Calculations on O diffusion into the Si/Ti-terminated TiSi(210) surface (axes b < c < a, the most weakly bound atom of an adsorbed layer of 5.1 O atoms/nm² (5 per cell), with the others left on the surface, from its most stable site on the surface to that up to 2.15 Å deep) with r²SCAN+rVV10 + harmonic transition-state theory on rescaled rev-vdW-DF2 geometries and vibrations (remark: not checked against measurements; the saddle leads to a state with a displaced host atom) yield a common logarithm of the first-order rate constant (s⁻¹) at 200 °C of -7.6, a common logarithm of the first-order rate constant (s⁻¹) at 300 °C of -4.0 and a common logarithm of the first-order rate constant (s⁻¹) at 400 °C of -1.4.

With BEEF-vdW + harmonic transition-state theory on rescaled rev-vdW-DF2 geometries and vibrations, we obtain for O diffusion toward the bulk at the Ru(0001) surface (O_ads → O_sub for the weakest-bound of 6 adatoms per cell (10.5 atoms nm⁻²), minimum-energy sites, subsurface site taken within the first 2.15 Å, coadsorbates staying on the surface) (remark: not checked against measurements) a common logarithm of the first-order rate constant (s⁻¹) at 200 °C of -25.7, a common logarithm of the first-order rate constant (s⁻¹) at 300 °C of -18.9 and a common logarithm of the first-order rate constant (s⁻¹) at 400 °C of -14.2.

With transition-state theory on r²SCAN+rVV10, we obtain for the reaction Nb-O + NH3 → Nb-NH2 + H-O of one molecule with one Nb-O bond in Nb2O5 with an amorphous structure (representative scissile bond of 2 Å, attacked Nb center 6-fold coordinated by O, departing O 2-fold by Nb with a bond angle of 148°) (remark: not checked against measurements; a learned potential made the glass; other bonds change too; may be several orders of magnitude too high; the search is unsure in glasses with a metal; includes the molecule's move from another atom, where it may react more easily; the attacked bond doesn't fully break; no tunnelling or back reaction) a log10(k/s⁻¹) at 25 °C, with the molecule already next to the bond of -25.5.

Calculations on inward diffusion of H at the Al-terminated NiAl(100) surface (the most weakly bound atom of an adsorbed layer of 10.6 H atoms/nm² (7 per cell), with the others left on the surface, from its most stable site on the surface to that up to 2.15 Å deep, no tunneling) with BEEF-vdW + harmonic transition-state theory on rescaled rev-vdW-DF2 geometries and vibrations (remark: not checked against measurements) yield a common logarithm of the first-order rate constant (s⁻¹) at 200 °C of 4.5, a common logarithm of the first-order rate constant (s⁻¹) at 300 °C of 5.9 and a common logarithm of the first-order rate constant (s⁻¹) at 400 °C of 6.9.

Calculations on the reaction Se-Se + H2O → Se-OH + H-Se of one molecule with one Se-Se bond in As2Se3 with an amorphous structure (at one 2.36 Å bond picked for a low product, with the attacked Se bonded to 1 Se and 1 As, and the leaving Se to 1 Se and 1 As at an angle of 108° to the bond) with transition-state theory on r²SCAN+rVV10 (remark: not checked against measurements; a learned potential made the glass; other bonds change too; may be several orders of magnitude too high; the highest of 2 saddles; a higher saddle may lie on the way; no tunnelling or back reaction) yield a log10(k/s⁻¹) at 25 °C, with the molecule already next to the bond of -26.2 and a log10 of the reaction rate per bond in s⁻¹ at 25 °C, in equilibrium with the gas at 1 bar of -26.2.

With rev-vdW-DF2 + harmonic transition-state theory, we obtain for outward diffusion of N at the Si/Ti-terminated C54-TiSi2(131) surface (axes a < b < c, the most weakly bound atom of an adsorbed layer of 9.5 N atoms/nm² (7 per cell), with the others left on the surface, from its most stable site up to 2.15 Å deep to that on the surface) (remark: not checked against measurements; the layer reconstructs the surface, and other reconstructions may be lower; a lower route may have been missed) a common logarithm of the first-order rate constant (s⁻¹) at 200 °C of -8.4, a common logarithm of the first-order rate constant (s⁻¹) at 300 °C of -4.7 and a common logarithm of the first-order rate constant (s⁻¹) at 400 °C of -2.0.

With RPBE + harmonic transition-state theory on rescaled rev-vdW-DF2 geometries and vibrations, we obtain for H out-diffusion at the stepped Rh(211) surface (1.4 H atoms per nm², from the lowest-energy site 2.15–4.3 Å below the surface to the lowest-energy site up to 2.15 Å below it, without tunneling) (remark: the same calculation in rev-vdW-DF2 missed its lab check) a common logarithm of the first-order rate constant (s⁻¹) at 200 °C of 7.6, a common logarithm of the first-order rate constant (s⁻¹) at 300 °C of 8.5 and a common logarithm of the first-order rate constant (s⁻¹) at 400 °C of 9.1.